According to GGA-PBEsol, NiAs-type SnCu has a calculated band gap of 0.00 eV.

At the r2SCAN+D4 level, the (0 1 0) surface of MgCdSSe [Pmc21] (14.4 Å slab) shows an ionization potential of 6.38 eV.

According to r2SCAN+D3(BJ), Hf2PtS2Se4 [Cm] has a volume of 23.2 Å³/atom.

At the GGA-PBEsol level, KCuTe [P-6m2] shows a formation energy of -0.55 eV/atom.

At the r²SCAN level, Cu5Co2PtNi6 [Cm] shows a density of states within about 0.4 eV of the Fermi level of 0.899 states/eV per atom, a spin polarisation near the Fermi level of -63.63 % and a largest spin moment on one atom of 2.005 μB.

According to r2SCAN+rVV10, Pd substituting for Ir in CrIr [P-6m2] (1 in 18) has a substitution energy of 1.01 eV.

At the HSE level, substitutional Re on the W site in calcium tungsten oxide [C2/c] (1/4 substitution) (remark: doubtful) shows a substitution energy of 3.06 eV.

At the HSE level, CoFeNiO4 [Imma] shows a calculated widest gap near the Fermi level of 2.159 eV, a calculated gap between filled and empty levels of 2.159 eV and a largest spin moment on one atom of 3.974 μB.

According to vdW-DF3-opt1, the (0001) surface of Ni2Se3 [R-3c] (13.0 Å slab) has a surface energy of 0.36 J/m2.

According to optB88-vdW, Ga4AlBN4Bi2 [Cm] has a calculated band gap of 0.00 eV.

According to r²SCAN, the (1 0 0) surface of Cs2PdS2 [Cmc21] (7.4 Å slab) has a mean distance to the nearest neighbour of 2.696 Å, a distance between the film's outermost nuclei of 6.278 Å and a shortest distance between two atoms of 2.092 Å.

According to GGA-PBEsol, the (10-10) surface of In2GaAs2Sb [P-3m1] (13.6 Å slab) has a work function of 4.52 eV.

According to r²SCAN, substitutional Co on the Cr site in CrTi2MoN4 [P3m1] (1/4 substitution) has a density of states within about 0.4 eV of the Fermi level of 0.458 states/eV per atom, a spin polarisation near the Fermi level of 5.16 %, a net spin moment of the cell of 6.543 μB and a largest spin moment on one atom of 1.742 μB.

According to r²SCAN, substitutional Ge on the In site in Nb4InGaB2 [P-6m2] (1/4 substitution) has a density of states within about 0.4 eV of the Fermi level of 0.316 states/eV per atom.

According to PET-OMAD-S (machine-learned potential), neutral Se on the As site in TlAsSe3 [P21] (supercell size: 40 atoms, reference: pure elements) has a formation energy of 0.76 eV.

According to PET-MAD-S 1.6 (machine-learned potential), the (1 0 0) surface of Ti2Te [I4/mmm] (8.7 Å slab) has a surface energy of 1.50 J/m2.